First-principles data

Mg8Au3Bi2 (Cmmm); DFT-r2SCAN; lattice parameter a: 9.052 angstrom; b-axis lattice constant: 14.60 angstrom; length of lattice vector c: 4.529 angstrom
BaLaNO (Pmc21), neutral La vacancy, 32-atom cell; DFT-PBEsol; cell spin magnetic moment: 3 μ_B; largest on-site spin moment: 0.526 μ_B
BiSbSSe2 (Pm); r²SCAN+D3(BJ); ρ: 6.380 g/cm3; average nearest-neighbour interatomic distance: 2.781 angstrom; lattice parameter a: 7.008 angstrom; b-axis lattice constant: 4.039 angstrom; length of lattice vector c: 9.857 angstrom; lattice parameter β (conventional cell): 103.7 °
CaAl2SiO6 (Cc), tin dopant on an aluminum site (6-fold site), substitution level 1/8; DFT-HSE06; energy of substitution: 6.05 eV
ordered PbSnS1.5Te0.5 (100) (P-1), 6.9 Å thick film; DFT-PBEsol (remark: doubtful: the cells may differ in a second way, such as a distortion that only some of them made, so their differences needn't come from the stated change); calculated E_gap: 0.00 eV
TiZnGa (P-6m2), neutral antisite gallium on the titanium sublattice, cell size N_atoms = 36; SOGGA; electronic density of states near the Fermi level (within about 0.4 eV): 0.487 states/eV per atom
K2TiS3 (C2/c), neutral vacant titanium site, pure-element reservoirs, 24-atom supercell; DFT-HSE06 (remark: doubtful: it includes the strain energy of another functional's geometry); formation energy E_f: 6.41 eV
Heusler CeCu2In, silver dopant on a copper site, substitution level 1/16; DFT-PBEsol; electronic density of states near the Fermi level (within about 0.4 eV): 2.103 states/eV per atom
Pb3Se2S (Cmcm); mBJ; conduction-band effective mass: 0.12 mₑ
LaY2Sc3O9 (Cm); DFT (LDA) (remark: doubtful); hole conductivity effective mass (directional harmonic mean): 4.842 mₑ
Mg2In3 (0001) (R-3m), 12.2 Å thick film; DFT-PBEsol; electronic density of states near the Fermi level (within about 0.2 eV): 0.538 states/eV per atom
FeSeS (010) (P21/c), 5.5 Å thick film; HISS; electron affinity: 3.81 eV